A neutral W vacancy in NbWRuCo5 [Pmm2] (32-atom cell, from the pure elements) was studied in GGA-PBEsol, where its E_form equals 3.7 eV.